DFT results

r2SCAN run on FeInO3 (R-3c) finished: density of states within about 0.2 eV of the Fermi energy = 0.331 states/eV per atom, spin polarisation in the vicinity of the Fermi level = -29.08 %, maximum local spin moment = 3.915 Bohr magnetons